With HSE06, we obtain for TiRu$_{2}$RhAl$_{2}$ (Cmmm) (-1.2% uniaxial strain along [010]) a lowest ω$_{opt}$(Γ) (< 0 if imaginary) of 145.8 cm-1. With r2SCAN, we obtain for BaMgOS (P63mc) (on the lattice of BaCdOS) a lowest ω$_{opt}$(Γ) (< 0 if imaginary) of 45.39 cm-1, an orientationally averaged electronic relative permittivity ε$_{r}$,∞ of 3.724, a n$_{∞}$ (orientational average) of 1.930 and a birefringence n$_{∥}$ − n$_{⊥}$ relative to the optic axis of -0.083. With HSE06, we obtain for HgZnS2 (Pna21) (+1% biaxial strain in the (001) plane) a lowest ω$_{opt}$(Γ) (< 0 if imaginary) of 33.17 cm-1. Calculations on potassium lanthanum sulfide (R-3m) (-3% uniaxial strain along [1-100]) with HSE06 yield a lowest ω$_{opt}$(Γ) (< 0 if imaginary) of 90.62 cm-1. With PBEsol, we obtain for CaCd$_{2}$ZnTe$_{4}$ (R3m) a lowest ω$_{opt}$(Γ) (< 0 if imaginary) of 11.64 cm-1. With WC, we obtain for CuAu-ordered copper indium sulfide a lowest ω$_{opt}$(Γ) (< 0 if imaginary) of 63.52 cm-1. Calculations on ordered In$_{0.5}$Al$_{0.5}$As$_{0.75}$Sb$_{0.25}$ (Amm2) with PET-OMAD-S (machine-learned potential) yield a lowest ω$_{opt}$(Γ) (< 0 if imaginary) of 35.86 cm-1, a lattice thermal conductivity at 300 K, averaged over x, y and z of 11.26 W/m-K and an isotropic average of the lattice thermal conductivity tensor at 300 K in the absence of isotopic disorder of 11.30 W/m-K. With EAM (force field), we obtain for TiAu$_{4}$ (I4/m) (+0.8% biaxial strain in the (110) plane) a lowest ω$_{opt}$(Γ) (< 0 if imaginary) of 70.43 cm-1. Calculations on KRbLaYTe$_{4}$ (P2/m) (+1.6% biaxial strain in the (001) plane) with SOGGA yield a lowest ω$_{opt}$(Γ) (< 0 if imaginary) of 44.57 cm-1. Calculations on In$_{5}$NP$_{3}$As (Imm2) (-2% uniaxial strain along [100]) with SevenNet-l3i5 (machine-learned potential) yield a lowest ω$_{opt}$(Γ) (< 0 if imaginary) of 50.74 cm-1. With r²SCAN+D3(BJ), we obtain for Sn$_{3}$PtS$_{6}$Se$_{2}$ (P3m1) a lowest ω$_{opt}$(Γ) (< 0 if imaginary) of 16.42 cm-1. Calculations on BiAlO$_{2}$S (P4mm) with SevenNet-l3i5 (machine-learned potential) yield a lowest ω$_{opt}$(Γ) (< 0 if imaginary) of 125.3 cm-1.